Calculated properties

## interstitial H in amorphous Sn-Zn oxide (Sn:Zn = 2:1)
r2SCAN results
remark: a learned potential made the glass; not checked against measurements; some of its traps are shallow in r2SCAN, and may ionise in a larger cell
SD over sites of E(OH beside 2 trapped e⁻) − E(hydride) at q = -1: 0.57 eV

## GaAs (gallium(III) arsenide), vanadium on the Ga site, charge 0, spin 1, about Td symmetry, nucleus: Ga with 4 As at 2.45 to 2.46 Å, 4.02 Å from the atom with the most spin, mean of 12 alike
HSE06 results
remark: the isotropic part lacks core polarization
Fermi contact term for ⁶⁹Ga: 23.7 MHz
dipolar hyperfine coupling T(⁶⁹Ga) (A∥ = A_iso + 2T): 0.86 MHz

## amorphous oxide of In and Ga in the atomic ratio 2:1, O atom (bonded to 3 In and 1 Ga; 3.44 Å from the defect) at interstitial H (charge -1; as a hydroxyl; nearest metals In at 2.6 Å, In at 2.6 Å, In at 2.8 Å, In at 2.9 Å and In at 3.3 Å)
r2SCAN results
remark: not checked against measurements; a learned potential made the glass; metals trap two of the electrons, and in HSE06 such forms are almost never as stable as charge +1; without the cell's charged background, about 0.2 eV higher per unit of positive charge; with the core hole its sign may differ
O 1s XPS binding energy shift (initial-state approximation) referenced to the mean of all O sites in the defect-free film: 0.41 eV
change in the atom's initial-state O 1s binding energy on introducing the defect: 0.35 eV

## Al(CH3)2Cl* → Al(CH3)2* + Cl* on Al-precovered Al/Ir-terminated IrAl(110) (3.9 Al/nm²), A = 1.02 nm²
RPBE//rev-vdW-DF2 results
remark: it may split as it lands
reaction barrier measured from the adsorbed reactant: 0.28 eV

## gaseous [ZnBr2]2, name: zinc dibromide dimer
binary-encounter-Bethe (BEB) theory on G0W0 levels//ωB97X-D3(BJ) results
remark: not checked against measurements
electron-impact ionisation rate coefficient for Maxwellian electrons at kT = 2 eV: 5.7e-16 m³/s
electron-impact ionisation rate coefficient for Maxwellian electrons at kT = 3 eV: 4.9e-15 m³/s
electron-impact ionisation rate coefficient for Maxwellian electrons at kT = 5 eV: 3.2e-14 m³/s
electron-impact ionisation rate coefficient for Maxwellian electrons at kT = 10 eV: 1.6e-13 m³/s

## diffusion of the pair of substitutional Mg and a vacancy on Al sites along the coincidence interface of Al3Sc(111) with O-terminated α-quartz SiO2(0001), 3:4 surface unit cells, twist angle 30°, in-plane strain in SiO2 of 1.7% and 1.7%
r2SCAN results
remark: this method missed its lab check; an idealized interface; a lower structure may exist
segregation energy of the defect from the Al3Sc lattice interior (negative = trapped at the boundary): -3.11 eV

## the aqueous cleavage of the Ge-Ge bond of GeH(GeH3)2-GeH3 (a cluster model of germanium) by HF2⁻ with NH4⁺, 3 further explicit waters, etchant at 1 mol/L, its parts already together, direct path with no adduct
ωB97M-V/C-PCM//B3LYP-D4 results
remark: this method missed its lab check; the vibrations don't confirm a saddle
G_rel of the 2nd TS (H transfer, 25 °C, reference: reactants at infinite separation): 163.1 kJ/mol

## an O vacancy near the interface of Al2O3/SiO2 on Si(001), 0.9 Å into the amorphous SiO2 from interface 4, the lower (001) face of Si against SiO2, at a site bonded to 2 Si
r2SCAN results
remark: one site in one model; shallow levels aren't counted
Fermi-level-independent charge state within the band gap of Si: 0.00 e

## gaseous IrCl(OH), name: chloro(hydroxo)iridium
G0W0@ωB97X-D3(BJ)//ωB97X-D3(BJ) results
remark: not checked against measurements
ionisation energy of occupied level 19, counted from the highest, degenerate levels grouped: 30.8 eV
ionisation energy of occupied level 20, counted from the highest, degenerate levels grouped: 31.5 eV

## thermal ALD of RuAl on Al/Ru-terminated RuAl(110) from Ru(C6H6)(chd), then Al(CH3)3, doses: 10 Pa for 2 s then 100 Pa for 10 s, with 5 s purges, chd: 1,3-cyclohexadiene
a mean-field microkinetic model on RPBE//rev-vdW-DF2 (worse than guessing on published processes) results
remark: this model missed its lab check; the model has no sink for the precursor's carbon, so any that stays limits growth; no growth of RuAl, with solid C favoured; that may be false, as this functional puts deposition too far uphill
net per-cycle Al growth at 100 °C: 0.00 atoms/nm²
net per-cycle Ru growth at 100 °C: 0.00 atoms/nm²
net per-cycle Al growth at 200 °C: 0.00 atoms/nm²
net per-cycle Ru growth at 200 °C: 0.00 atoms/nm²
net per-cycle Al growth at 300 °C: 0.00 atoms/nm²
net per-cycle Ru growth at 300 °C: 0.00 atoms/nm²

## bulk solid ScF3 in Pm-3m, etch reaction ScF3(s) + CH3SH(g) → ScF2(SCH3)(g) + HF(g)
HSE06-D3(BJ)//r²SCAN+rVV10 results
remark: only r2SCAN+rVV10 has a lab check's verdict
overall reaction energy, normalized per atom removed: 4.55 eV

## amorphous Y2O3, one H2 molecule
transition-state theory on r²SCAN+rVV10 results
remark: not checked against measurements; a learned potential made the glass; for the intact gas, which may also react with the glass; uncertain by an order of magnitude or more; a real film may be far more permeable; in some cells counted from a lower form of the glass, or a lower path may be missing
base-10 logarithm of the dilute-gas permeability P in mol/(m s Pa) at 25 °C, median across 5 cells: -42.0
base-10 logarithm of the dilute-gas permeability P in mol/(m s Pa) at 200 °C, median across 5 cells: -31.5
base-10 logarithm of the dilute-gas permeability P in mol/(m s Pa) at 400 °C, median across 5 cells: -26.3

## bare (111)-oriented rhodium surface, ordered monolayer of the phosphonic acid C10H6F17O3P (R-PO(OH)2 → RPO3H* + ½ H2, R = 1H,1H,2H,2H-perfluorodecyl)
r²SCAN+rVV10 on rev-vdW-DF2 geometries results
remark: not checked against measurements; a small difference, which magnifies errors
ΔE per added molecule (2.30 → 2.68 molecules/nm², ΔE < 0 favorable): -3.3 eV
ΔE per added molecule (2.68 → 3.22 molecules/nm², ΔE < 0 favorable): -3.1 eV

## monoclinic HfO2 in P21/c, Ti on Hf's site next to a vacancy of O, on the O site with 4 Hf neighbours at a mean 2.20 Å, net spin 1 μB at charge -1 and 2 μB at charge -2
r²SCAN + one-dimensional multiphonon theory with HSE06 coupling results
remark: such values missed their lab check badly, and real capture can be far faster
electron capture cross-section σ_n at 300 K via direct multiphonon emission, defect charge q = -1 before capture: 5.8e-18 cm²

## the aqueous cleavage of the Si-Si bond of SiF3-SiH2SiH3 (a cluster model of silicon) by F⁻, 3 further explicit waters, etchant at 1 mol/L, associative path
ωB97M-V/SMD//B3LYP-D4 results
remark: this method missed its lab check; no saddle was found, so a constrained structure stands in for it
ΔG of TS1 for Si-F bond formation at 25 °C with respect to the separate reactants: 23.3 kJ/mol

## sapphire (aluminium oxide), Pd on the Al site (Pd_Al), charge 0, spin 1/2, about C1 symmetry, nucleus: O with 3 Al at 1.80 to 1.92 Å and 1 Pd at 2.10 Å, 2.1 Å from the atom with the most spin
HSE06 results
¹⁷O A_iso: -81.2 MHz
anisotropic ¹⁷O hyperfine coupling constant b (A∥ = a + 2b): -24.0 MHz
quadrupolar coupling constant χ of oxygen-17: 2.53 MHz
quadrupole asymmetry parameter: 0.59
spin-up minus spin-down electron count in the atom's Voronoi cell: 0.135 electrons
PAW-sphere s spin population of the atom: 0.010 electrons

## clean (110) surface of In0.5Ga0.5As, surface In atom (bonded to 3 As, and to 2 O of the adsorbate; 2.4 Å below the adsorbate-free surface's top heavy atom) beside intact adsorbed RuO4, adsorption density 0.69 nm⁻²
PBEsol ΔSCF on r²SCAN+rVV10 geometries results
remark: its lab check passed, but had no case like this; the alloy is an ordered stand-in; its calibration, in a metal, may not carry over; a bond of the surface opens
BE(In 3d5/2) relative to E_vac of the surface prior to adsorption (single-line experimental calibration): 448.88 eV

## pristine wurtzite ZnO(10-10), Mo atom (bonded to 6 F, and to O of the surface) of intact adsorbed MoF6, adsorption density 0.75 nm⁻²
HSE06 ΔSCF on r²SCAN+rVV10 geometries results
remark: its lab check passed, but had no case like this; its calibration, in a metal, may not carry over; at best metastable, as a reacted form is lower; a bond of the surface opens; less sure, as electrons probably drifted into a level that the hole pulls down; functionals disagree widely; less sure for a transition metal in a compound
BE(Mo 3d5/2) relative to E_vac of the surface prior to adsorption (single-line experimental calibration): 240.34 eV

## the first intermediate in the aqueous cleavage of the Ge-Si bond of GeH2F-SiH3 (a cluster model of SiGe) by OH⁻, 3 further explicit waters, etchant at 1 mol/L, associative path; at this point: adduct
B3LYP-D4/C-PCM results
interatomic distance r(Ge-Si) for the bond to the departing group: 2.385 Å
new Ge–O bond length: 1.947 Å
bond angle between the newly attached and departing groups: 101 deg

## Cu2O in Pn-3m, Cl on O's site next to N on O's site, in its lowest form at each charge
HSEsol results
remark: the supercell may bias an open shell's anisotropy; not checked against measurements
lowest principal value of the force dipole tensor at defect charge q = +1, Fermi level at the top of the valence band (positive when it dilates the crystal): 9.4 eV
intermediate principal value of the elastic dipole tensor (positive = expansive) for charge state +1, Fermi level at the VBM: 9.8 eV
P_1 in the +1 charge state for E_F = E_v (elastic dipole principal values ordered P_1 ≥ P_2 ≥ P_3, positive for dilatation of the crystal): 11.9 eV

## β-Si3N4(0001) with 6.0 × 10¹⁴ Cl/cm² and 6.0 × 10¹⁴ NH/cm², etch step (*N)2SiCl2 + HF(g) → (*N)SiCl2F + *NH (HF breaking the Si-N back bond; once the site has reacted with 1 HCl; the site also has a dative bond to *NH2), in-plane cell area of 1.50 nm²
r²SCAN+rVV10 results
remark: one edge is a state of the slab's back
slab HOMO energy vs. vacuum before the reaction step: -6.60 eV
lowest unoccupied level of the slab relative to the vacuum level before reaction: -2.32 eV

## (111)-oriented CoSi2 with a bare surface ending in the atomic planes Si, Co, Si, O atom (in O3Ru; bonded to Ru, and to Si and Co of the surface) of reacted RuO4 (split into O3Ru (on Co and Si) and O (on Co and Si)), adsorption density 0.91 nm⁻²
r²SCAN+rVV10 results
remark: other products may be lower
internuclear distance of the oxygen-ruthenium bond: 2.02 Å
bond length between adsorbate O and surface Si: 1.68 Å
bond length between adsorbate O and surface Co: 1.90 Å
Δz above the uppermost heavy atom of the adsorbate-free surface: 1.1 Å

## Nb4N3 in No. 139, solute Ge atoms, chemical potentials bounded by the elemental phases or spontaneous vacancy formation, competing compounds not considered
PBEsol on r²SCAN geometries results
remark: not checked against measurements; this route is in doubt
equilibrium activation energy for diffusion by the interstitial mechanism, relative to its most stable site (Nb-rich limit): 4.33 eV
equilibrium activation energy for diffusion by the interstitial mechanism, relative to its most stable site (N-rich limit): 6.37 eV

## (101) face of α-cristobalite (SiO2) bearing 4.9 single silanols (≡Si–OH) per square nanometre, reaction O-SiHCl2* + OH → O-SiCl2* + H2O (hydrogen abstraction by a radical; following O-H* + SiHCl3 → O-SiHCl2* + HCl; the grafted Si is bonded to one O of the surface), simulation cell of area 1.63 nm²
r²SCAN+rVV10 results
remark: the saddle covers only a later part of the step; charges from the smooth valence density
AIM charge of the reacting Si atom in the transition structure: 2.79 e
AIM charge of the reacting H atom in the transition structure: 0.07 e
AIM charge of the reacting O atom in the transition structure: -1.21 e

## BN in F-43m, C on N's site next to Mg on B's site, charge +1, spin 1/2, about C1 symmetry
HSE06 results
remark: probably depends on the cell's size
N↑ − N↓ summed over all B atoms: -0.01 electrons
N↑ − N↓ summed over all C atoms: 0.02 electrons
N↑ − N↓ summed over all Mg atoms: 0.02 electrons
N↑ − N↓ summed over all N atoms: 0.98 electrons

## aqueous conversion of [MoO(C2O4)(OH)(H2O)2] (distorted octahedral, doublet, ligand bound by 2 carboxyl O) to [MoO(C2HO4)(OH)2(H2O)2] (octahedral, doublet, ligand bound by 1 carboxyl O, protonated at carboxyl O), balanced by liquid water; ligand, in any protonation state: oxalate
r²SCAN-D4/SMD//B3LYP-D4 with no outer waters results
remark: not checked against measurements
standard Gibbs energy change at 25 °C: 24.5 kJ/mol

## bare (10-10) surface of GaN, ordered monolayer of the carboxylic acid C7H6O2 (R-COOH → RCOO* + H*, R = phenyl, H* on a surface anion), Γ = 3.04 molecules nm⁻², 1/cell
BEEF-vdW on rev-vdW-DF2 geometries results
remark: not checked against measurements
energy of reaction per attached molecule starting from the unfunctionalised substrate and the gas (negative if downhill): -3.44 eV

## substitutional Zn on an Al site near the amorphous Al2O3/amorphous InGaZnO4 interface, d = 2.0 Å from interface 2 into a-Al2O3, local coordination 4 × O
HSE06 results
remark: one site in one model; involves a charge at which the stack's own anions bond to each other; not converged with the cell's size; this method missed its lab check
(+1/-1) charge transition level above the VBM of amorphous InGaZnO4: 1.05 eV
(+1/-1) charge transition level below the CBM of amorphous InGaZnO4: 1.57 eV
(+1/-1) charge transition level above the VBM of amorphous Al2O3: 0.85 eV
(+1/-1) charge transition level below the CBM of amorphous Al2O3: 4.59 eV

## a-In–Ga–Zn–O with cation ratio In:Ga:Zn = 5:1:6, O atom (bonded to 1 In, 1 Ga and 2 Zn at 1.93 to 2.25 Å), defect-free, melt-quenched sample 6
r2SCAN results
remark: such values missed their lab check; a learned potential made the glass
¹⁷O quadrupolar coupling constant C_Q: -1.51 MHz
η (EFG): 0.27

## amorphous oxide of In and Ga in the atomic ratio 1:2, O atom (neighbours Ga at 1.75 Å (which has 3 O), In at 2.15 Å (5 O), In at 2.26 Å (7 O); 2.79 Å from the defect) at an O vacancy (charge +2; the missing O was bonded to 2 Ga; nearest metals Ga at 2.2 Å, Ga at 2.7 Å, Ga at 2.9 Å, In at 3.4 Å and In at 3.5 Å), smeared by 1 eV, energy axis anchored to the peak position measured for ZnO
r²SCAN with half a core hole results
remark: not checked against measurements; a learned potential made the glass
σ_peak (O K-edge absorption, 1st of 5 peaks): 0.94 Mb
cross section at the 2nd of 5 maxima in the O K-edge NEXAFS: 0.98 Mb
O K-edge XANES peak cross-section (peak 3 of 5): 0.64 Mb
maximum cross-section of the 4th of 5 peaks in the O K-edge absorption spectrum: 0.81 Mb
maximum cross-section of the 5th of 5 peaks in the O K-edge absorption spectrum: 0.48 Mb

## vapor-phase protolysis VOCl3 + (CH3)2NNH2 -> VO(CH3N(CH3)NH)Cl2 + HCl
transition-state theory with Eckart tunneling on ωB97M-V//ωB97X-D3(BJ) results
remark: this method missed its lab check on rates; overstated, as the saddle lies below the reactants
log10 k_HPL at 100 °C (k in cm³/molecule/s): -14.7
log10 k_HPL at 200 °C (k in cm³/molecule/s): -14.9
log10 k_HPL at 300 °C (k in cm³/molecule/s): -15.1
log10 k_HPL at 400 °C (k in cm³/molecule/s): -15.1

## vacancy-compensated Y-doped Pca2₁ HfO2, Y on 6.25% of cation sites and vacancies on 1.56% of O sites, (111) layer under equibiaxial strain of +2%, one Hf30Y2O63 special quasi-random cell, domain-wall-free polarization reversal through the tetragonal phase
r2SCAN results
remark: not checked against measurements; the tetragonal structure is distorted
switching barrier E_b: 45.3 meV per formula unit
energy difference between the reversed and initial states at fixed dopant positions: 14.0 meV per formula unit
half the switched polarization along c: 41.6 μC/cm2